Relaxed structures from a DFT study of interstitial Co at the perfect 60° dislocation in Si (Fd-3m)

They can include metastable forms and reference structures, such as a clean host or a free molecule. Learned potentials proposed many of the starting structures, and made any amorphous part.

The defect in the dipole's cell (CoSi576, charge +1, net moment 1.6 μB), relaxed in r2SCAN:
577
Lattice="18.2425 -18.9558 -1.0481 21.6862 18.9558 0.6063 0 0 15.3992" pbc="T T T"
Co 26.107 -1.641 -0.285
Si 25.927 0.592 -0.261
Si 23.824 -0.399 -0.209
Si 17.622 -2.76 -0.064
Si 19.82 -16.2 0.009
Si 22.106 -15.402 0.021
Si 15.472 -3.598 0.004
Si 22.031 -3.569 -0.033
Si 24.222 -2.795 -0.014
Si 15.475 -15.436 0.063
Si 15.633 -13.084 0.133
Si 22.274 -13.033 0.071
Si 17.84 -12.253 0.087
Si 24.548 -12.269 0.112
Si 17.889 -9.893 0.106
Si 24.598 -9.874 0.11
Si 20.1 -9.089 0.082
Si 13.498 -6.835 0.144
Si 20.045 -6.725 0.051
Si 26.866 -6.655 0.133
Si 15.641 -5.951 0.085
Si 22.26 -5.933 0.053
Si 11.298 -3.176 0.14
Si 13.538 -9.154 0.173
Si 26.857 -9.079 0.171
Si 29.13 -5.787 0.208
Si 29.185 -3.349 0.172
Si 11.338 -9.886 0.341
Si 10.892 -0.928 0.329
Si 31.585 -2.656 0.372
Si 32.225 -0.332 0.447
Si 9.129 -6.14 0.48
Si 38.794 -0.425 0.511
Si 34.499 0.393 0.517
Si 6.914 -6.783 0.604
Si 9.144 -3.856 0.589
Si 34.942 2.727 0.726
Si 4.994 -2.745 0.756
Si 30.786 3.831 0.888
Si 33.02 6.763 0.877
Si 5.435 -0.409 0.968
Si 7.709 0.312 1.038
Si 1.144 0.412 0.972
Si 30.805 6.118 1
Si 29.021 0.897 1.125
Si 8.399 2.621 1.133
Si 28.598 9.868 1.139
Si 28.631 3.147 1.333
Si 10.841 3.29 1.342
Si 10.841 5.743 1.298
Si 26.439 6.819 1.334
Si 13.09 9.056 1.32
Si 26.398 9.138 1.307
Si 24.304 13.069 1.348
Si 17.675 5.912 1.433
Si 24.289 5.954 1.397
Si 13.095 6.632 1.362
Si 19.887 6.709 1.43
Si 19.836 9.073 1.401
Si 15.346 9.858 1.377
Si 22.047 9.88 1.376
Si 22.097 12.239 1.396
Si 15.396 12.252 1.376
Si 17.668 13.018 1.414
Si 24.461 15.421 1.42
Si 15.62 2.725 1.495
Si 22.303 2.741 1.536
Si 17.829 3.546 1.513
Si 24.443 3.604 1.49
Si 17.837 15.387 1.466
Si 20.121 16.187 1.476
Si 13.974 -0.456 1.672
Si 20.539 -0.405 1.72
Si 27.175 -0.373 1.679
Si 16.113 0.389 1.661
Si 22.725 0.398 1.715
Si 18.754 -15.4 1.944
Si 18.74 -3.569 1.882
Si 25.574 -3.516 1.922
Si 14.374 -2.806 1.923
Si 20.919 -2.753 1.884
Si 16.517 -16.238 1.968
Si 18.928 -13.039 2.002
Si 21.168 -12.238 1.997
Si 21.222 -9.87 2.007
Si 16.794 -9.1 2.036
Si 23.461 -9.081 2.024
Si 16.736 -6.746 2.011
Si 23.428 -6.7 1.989
Si 18.921 -5.93 1.968
Si 25.672 -5.898 2.028
Si 12.361 -3.908 2.045
Si 27.832 -2.651 1.989
Si 14.572 -12.266 2.065
Si 14.61 -9.929 2.095
Si 27.978 -9.925 2.117
Si 12.435 -6.19 2.12
Si 30.245 -6.641 2.157
Si 10.236 -9.165 2.303
Si 32.531 -5.89 2.255
Si 32.667 -3.505 2.304
Si 31.149 0.698 2.265
Si 10.23 -6.865 2.366
Si 35.003 -2.766 2.357
Si 35.501 -0.432 2.438
Si 8.127 -2.949 2.548
Si 37.769 0.38 2.455
Si 5.866 -5.962 2.551
Si 5.941 -3.636 2.651
Si 33.946 3.607 2.666
Si 10.846 -0.896 2.774
Si 31.741 2.923 2.757
Si 34.051 5.938 2.773
Si 2.189 -0.397 2.898
Si 4.477 0.406 2.936
Si 8.569 -0.667 2.959
Si 4.952 2.744 2.995
Si 29.715 6.825 2.973
Si 29.697 9.127 3.035
Si 7.298 3.466 3.06
Si 7.42 5.857 3.094
Si 27.549 6.044 3.24
Si 9.71 6.597 3.2
Si 11.97 9.888 3.233
Si 25.309 9.937 3.225
Si 12.148 2.625 3.322
Si 14.285 5.876 3.308
Si 16.52 6.69 3.346
Si 23.186 6.736 3.322
Si 16.483 9.07 3.312
Si 23.135 9.089 3.296
Si 18.721 9.858 3.326
Si 18.776 12.227 3.337
Si 25.346 12.263 3.26
Si 21.015 13.03 3.331
Si 25.565 2.776 3.401
Si 14.395 3.494 3.384
Si 21.173 3.556 3.442
Si 27.645 3.718 3.364
Si 21.005 5.916 3.361
Si 21.193 15.39 3.391
Si 23.436 16.221 3.372
Si 12.69 0.307 3.501
Si 18.989 2.749 3.46
Si 17.22 -0.422 3.627
Si 19.385 0.402 3.618
Si 26.095 0.455 3.623
Si 23.921 -0.397 3.665
Si 22.117 -3.557 3.808
Si 17.627 -2.765 3.797
Si 24.337 -2.741 3.813
Si 19.819 -16.197 3.86
Si 15.46 -15.434 3.898
Si 22.102 -15.395 3.871
Si 22.271 -13.029 3.921
Si 17.839 -12.254 3.934
Si 20.102 -9.086 3.93
Si 20.052 -6.721 3.896
Si 15.64 -5.957 3.94
Si 22.267 -5.924 3.897
Si 15.481 -3.602 3.85
Si 11.22 -2.997 3.853
Si 15.628 -13.08 3.972
Si 24.545 -12.267 3.96
Si 17.889 -9.892 3.954
Si 24.594 -9.875 3.959
Si 26.852 -9.082 4.022
Si 13.512 -6.874 4.048
Si 26.847 -6.659 3.981
Si 29.1 -5.775 4.047
Si 29.098 -3.329 4.006
Si 13.543 -9.185 4.052
Si 11.337 -9.908 4.197
Si 31.517 -2.649 4.201
Si 32.056 -0.311 4.206
Si 9.138 -6.096 4.317
Si 34.4 0.404 4.324
Si 6.924 -6.758 4.445
Si 9.137 -3.798 4.413
Si 38.805 -0.43 4.367
Si 5.018 -2.746 4.623
Si 34.918 2.73 4.559
Si 33.013 6.739 4.734
Si 1.132 0.417 4.817
Si 30.798 3.78 4.764
Si 5.536 -0.421 4.859
Si 30.799 6.078 4.861
Si 7.879 0.291 4.975
Si 8.432 2.627 4.994
Si 28.6 9.89 4.982
Si 26.425 6.857 5.127
Si 26.394 9.168 5.126
Si 10.856 3.298 5.201
Si 10.848 5.747 5.154
Si 24.298 5.935 5.232
Si 13.099 6.631 5.216
Si 13.093 9.053 5.177
Si 15.348 9.855 5.231
Si 22.047 9.882 5.228
Si 15.399 12.246 5.234
Si 22.098 12.242 5.249
Si 24.309 13.066 5.21
Si 15.609 2.725 5.343
Si 28.714 2.979 5.32
Si 24.454 3.576 5.313
Si 17.672 5.909 5.285
Si 19.885 6.706 5.282
Si 19.836 9.072 5.253
Si 17.671 13.013 5.267
Si 17.846 15.379 5.322
Si 24.476 15.42 5.284
Si 20.124 16.184 5.327
Si 22.302 2.749 5.376
Si 17.824 3.541 5.364
Si 13.842 -0.501 5.495
Si 20.55 -0.415 5.55
Si 16.009 0.377 5.495
Si 22.715 0.406 5.537
Si 27.248 -0.327 5.647
Si 18.762 -3.572 5.728
Si 20.948 -2.762 5.712
Si 16.501 -16.235 5.81
Si 18.745 -15.404 5.793
Si 21.164 -12.242 5.848
Si 23.419 -6.705 5.839
Si 18.932 -5.931 5.817
Si 12.288 -3.739 5.809
Si 25.544 -3.51 5.785
Si 14.374 -2.81 5.761
Si 18.923 -13.043 5.852
Si 14.591 -12.278 5.921
Si 21.217 -9.873 5.857
Si 16.801 -9.097 5.886
Si 23.456 -9.086 5.875
Si 16.747 -6.742 5.861
Si 12.388 -6.064 5.936
Si 25.654 -5.892 5.879
Si 27.792 -2.642 5.869
Si 14.629 -9.951 5.954
Si 27.977 -9.919 5.968
Si 30.233 -6.619 6.001
Si 10.24 -9.146 6.143
Si 32.521 -5.874 6.097
Si 32.644 -3.483 6.136
Si 10.222 -6.844 6.205
Si 34.989 -2.759 6.195
Si 35.459 -0.422 6.249
Si 31.367 0.649 6.221
Si 37.747 0.383 6.285
Si 5.884 -5.958 6.406
Si 8.188 -2.949 6.421
Si 29.087 0.876 6.395
Si 5.986 -3.628 6.514
Si 33.995 3.62 6.53
Si 31.809 2.932 6.63
Si 34.071 5.946 6.629
Si 2.17 -0.392 6.73
Si 4.438 0.418 6.747
Si 4.95 2.749 6.837
Si 29.707 6.847 6.812
Si 8.769 -0.724 6.916
Si 7.298 3.481 6.901
Si 7.418 5.867 6.94
Si 29.701 9.146 6.875
Si 9.709 6.604 7.05
Si 27.571 3.891 7.127
Si 27.501 6.173 7.055
Si 23.143 9.084 7.141
Si 11.966 9.903 7.08
Si 25.327 9.911 7.083
Si 25.364 12.249 7.115
Si 12.15 2.594 7.182
Si 25.558 2.79 7.245
Si 14.392 3.483 7.239
Si 14.282 5.868 7.163
Si 21.014 5.914 7.209
Si 16.516 6.686 7.197
Si 23.199 6.729 7.161
Si 16.481 9.065 7.164
Si 18.718 9.856 7.177
Si 18.773 12.224 7.191
Si 21.01 13.028 7.182
Si 21.186 15.388 7.243
Si 23.422 16.225 7.216
Si 18.995 2.746 7.307
Si 21.18 3.553 7.291
Si 17.219 -0.419 7.441
Si 12.752 0.281 7.424
Si 19.396 0.399 7.446
Si 23.822 -0.404 7.503
Si 25.961 0.441 7.48
Si 17.626 -2.761 7.632
Si 19.819 -16.201 7.709
Si 22.105 -15.402 7.721
Si 20.05 -6.723 7.75
Si 22.262 -5.925 7.75
Si 15.475 -3.598 7.702
Si 22.104 -3.56 7.661
Si 24.313 -2.74 7.673
Si 15.476 -15.435 7.763
Si 15.634 -13.083 7.833
Si 22.273 -13.033 7.771
Si 17.84 -12.252 7.787
Si 24.547 -12.269 7.813
Si 17.89 -9.892 7.805
Si 24.595 -9.874 7.811
Si 20.101 -9.087 7.781
Si 13.5 -6.834 7.843
Si 26.844 -6.647 7.83
Si 15.643 -5.951 7.784
Si 11.297 -3.177 7.84
Si 13.54 -9.152 7.872
Si 26.851 -9.073 7.872
Si 29.096 -5.756 7.899
Si 29.091 -3.301 7.864
Si 11.34 -9.883 8.041
Si 10.892 -0.929 8.028
Si 31.536 -2.637 8.06
Si 32.225 -0.327 8.145
Si 9.129 -6.141 8.179
Si 38.793 -0.425 8.212
Si 34.5 0.394 8.216
Si 6.915 -6.784 8.303
Si 9.144 -3.856 8.289
Si 34.943 2.729 8.426
Si 4.995 -2.745 8.456
Si 30.792 3.839 8.588
Si 33.023 6.767 8.576
Si 5.436 -0.409 8.668
Si 7.71 0.312 8.738
Si 1.143 0.412 8.672
Si 30.808 6.124 8.698
Si 29.039 0.91 8.843
Si 8.399 2.622 8.834
Si 28.598 9.867 8.838
Si 28.637 3.159 9.029
Si 10.841 3.291 9.043
Si 10.841 5.744 8.999
Si 26.437 6.819 9.031
Si 13.087 9.062 9.024
Si 26.398 9.137 9.005
Si 24.305 13.069 9.047
Si 17.677 5.911 9.131
Si 24.293 5.94 9.088
Si 13.094 6.635 9.064
Si 19.888 6.708 9.127
Si 19.838 9.072 9.1
Si 15.344 9.861 9.078
Si 22.048 9.878 9.071
Si 22.099 12.238 9.094
Si 15.39 12.256 9.08
Si 17.665 13.019 9.116
Si 24.463 15.42 9.12
Si 15.622 2.724 9.194
Si 22.305 2.748 9.232
Si 17.831 3.546 9.21
Si 24.454 3.588 9.16
Si 17.831 15.388 9.169
Si 20.117 16.188 9.178
Si 13.975 -0.456 9.371
Si 20.535 -0.412 9.418
Si 27.171 -0.291 9.441
Si 16.115 0.387 9.359
Si 22.712 0.405 9.418
Si 18.753 -15.4 9.644
Si 18.752 -3.568 9.574
Si 25.538 -3.494 9.637
Si 14.375 -2.806 9.62
Si 20.935 -2.76 9.562
Si 16.516 -16.239 9.668
Si 18.928 -13.039 9.702
Si 21.167 -12.238 9.697
Si 21.22 -9.869 9.707
Si 16.796 -9.099 9.735
Si 23.458 -9.079 9.725
Si 16.739 -6.745 9.71
Si 23.422 -6.698 9.688
Si 18.924 -5.929 9.667
Si 25.656 -5.879 9.731
Si 12.362 -3.907 9.744
Si 27.774 -2.599 9.726
Si 14.574 -12.264 9.765
Si 14.611 -9.927 9.794
Si 27.974 -9.918 9.817
Si 12.436 -6.189 9.82
Si 30.224 -6.608 9.855
Si 10.237 -9.163 10.003
Si 32.517 -5.88 9.952
Si 32.629 -3.493 9.998
Si 31.161 0.705 9.966
Si 10.231 -6.864 10.066
Si 34.982 -2.763 10.054
Si 35.497 -0.433 10.138
Si 8.128 -2.949 10.248
Si 37.766 0.379 10.154
Si 5.867 -5.962 10.25
Si 5.942 -3.636 10.35
Si 33.95 3.611 10.367
Si 10.847 -0.896 10.473
Si 31.746 2.931 10.456
Si 34.054 5.941 10.473
Si 2.189 -0.397 10.598
Si 4.477 0.407 10.636
Si 8.569 -0.667 10.658
Si 4.952 2.744 10.695
Si 29.716 6.827 10.672
Si 29.698 9.129 10.735
Si 7.298 3.467 10.76
Si 7.42 5.859 10.795
Si 27.549 6.049 10.937
Si 9.708 6.601 10.9
Si 11.961 9.909 10.93
Si 25.309 9.937 10.923
Si 12.149 2.624 11.021
Si 14.286 5.875 11.007
Si 16.521 6.69 11.044
Si 23.186 6.735 11.008
Si 16.483 9.069 11.01
Si 23.136 9.088 10.991
Si 18.722 9.857 11.025
Si 18.776 12.226 11.036
Si 25.347 12.263 10.959
Si 21.016 13.028 11.029
Si 25.55 2.804 11.099
Si 14.396 3.493 11.083
Si 21.173 3.56 11.137
Si 27.642 3.724 11.058
Si 21.004 5.918 11.059
Si 21.194 15.39 11.09
Si 23.437 16.221 11.071
Si 12.691 0.307 11.2
Si 18.99 2.749 11.157
Si 17.22 -0.422 11.326
Si 19.384 0.403 11.315
Si 23.912 -0.388 11.364
Si 26.071 0.498 11.361
Si 15.483 -3.602 11.547
Si 22.104 -3.552 11.506
Si 17.63 -2.766 11.488
Si 24.314 -2.733 11.526
Si 19.819 -16.197 11.559
Si 15.46 -15.434 11.599
Si 22.102 -15.394 11.57
Si 22.271 -13.028 11.62
Si 17.839 -12.253 11.635
Si 20.102 -9.085 11.63
Si 20.054 -6.719 11.597
Si 15.641 -5.957 11.639
Si 22.268 -5.919 11.6
Si 11.221 -2.996 11.553
Si 15.628 -13.079 11.672
Si 24.545 -12.264 11.66
Si 17.889 -9.891 11.654
Si 24.593 -9.871 11.659
Si 26.848 -9.07 11.721
Si 13.512 -6.874 11.748
Si 26.839 -6.642 11.684
Si 29.04 -3.283 11.744
Si 13.543 -9.184 11.751
Si 29.084 -5.746 11.757
Si 11.337 -9.908 11.896
Si 31.493 -2.639 11.91
Si 32.057 -0.309 11.908
Si 9.139 -6.095 12.017
Si 34.399 0.406 12.026
Si 6.925 -6.756 12.145
Si 9.138 -3.797 12.113
Si 38.805 -0.431 12.066
Si 5.018 -2.746 12.322
Si 34.918 2.73 12.26
Si 33.013 6.74 12.434
Si 1.132 0.417 12.517
Si 30.798 3.779 12.463
Si 5.536 -0.421 12.558
Si 30.799 6.077 12.561
Si 7.88 0.291 12.675
Si 8.433 2.627 12.694
Si 28.602 9.892 12.682
Si 26.427 6.861 12.826
Si 26.395 9.172 12.826
Si 10.857 3.298 12.9
Si 10.848 5.748 12.851
Si 24.29 5.962 12.931
Si 13.099 6.634 12.911
Si 13.091 9.058 12.868
Si 15.347 9.858 12.927
Si 22.048 9.88 12.925
Si 15.396 12.25 12.926
Si 22.099 12.241 12.947
Si 24.31 13.065 12.909
Si 15.61 2.725 13.041
Si 28.712 2.973 13.007
Si 24.43 3.611 12.996
Si 17.672 5.908 12.983
Si 19.885 6.706 12.981
Si 19.836 9.072 12.952
Si 17.669 13.014 12.963
Si 17.841 15.38 13.013
Si 24.477 15.42 12.983
Si 20.121 16.183 13.023
Si 22.292 2.754 13.075
Si 17.826 3.54 13.062
Si 13.842 -0.501 13.195
Si 16.009 0.377 13.195
Si 22.717 0.414 13.237
Si 20.549 -0.404 13.251
Si 27.223 -0.297 13.341
Si 18.749 -3.571 13.428
Si 20.928 -2.752 13.4
Si 16.502 -16.234 13.51
Si 18.746 -15.403 13.493
Si 21.165 -12.239 13.548
Si 23.428 -6.694 13.542
Si 18.93 -5.93 13.517
Si 12.29 -3.738 13.508
Si 25.516 -3.497 13.481
Si 14.377 -2.809 13.459
Si 18.924 -13.041 13.552
Si 14.59 -12.279 13.621
Si 21.22 -9.869 13.557
Si 16.8 -9.098 13.586
Si 23.459 -9.078 13.576
Si 16.745 -6.742 13.561
Si 12.389 -6.062 13.636
Si 25.668 -5.879 13.6
Si 14.628 -9.952 13.654
Si 27.978 -9.918 13.662
Si 30.238 -6.623 13.69
Si 27.787 -2.617 13.691
Si 10.243 -9.143 13.843
Si 32.525 -5.875 13.793
Si 32.654 -3.485 13.826
Si 10.223 -6.841 13.905
Si 34.995 -2.759 13.889
Si 35.459 -0.421 13.948
Si 31.359 0.642 13.923
Si 37.747 0.383 13.985
Si 5.884 -5.957 14.106
Si 8.189 -2.949 14.121
Si 29.076 0.875 14.09
Si 5.985 -3.628 14.214
Si 33.991 3.617 14.231
Si 31.804 2.924 14.331
Si 34.069 5.944 14.329
Si 2.17 -0.393 14.429
Si 4.438 0.418 14.446
Si 4.951 2.749 14.536
Si 29.714 6.854 14.512
Si 8.769 -0.724 14.615
Si 7.298 3.481 14.6
Si 7.419 5.868 14.639
Si 29.704 9.153 14.575
Si 9.709 6.605 14.747
Si 27.597 3.908 14.821
Si 27.508 6.188 14.754
Si 23.14 9.089 14.844
Si 11.968 9.901 14.773
Si 25.327 9.912 14.784
Si 25.364 12.249 14.815
Si 12.151 2.594 14.88
Si 25.541 2.902 14.946
Si 14.392 3.483 14.937
Si 14.282 5.868 14.859
Si 21.011 5.915 14.911
Si 16.517 6.685 14.895
Si 23.194 6.736 14.866
Si 16.481 9.065 14.86
Si 18.718 9.856 14.876
Si 18.773 12.224 14.887
Si 21.011 13.026 14.88
Si 21.186 15.387 14.939
Si 23.421 16.225 14.914
Si 18.992 2.749 15.009
Si 21.179 3.554 14.995
Si 17.217 -0.417 15.143
Si 12.752 0.281 15.123
Si 19.394 0.401 15.148
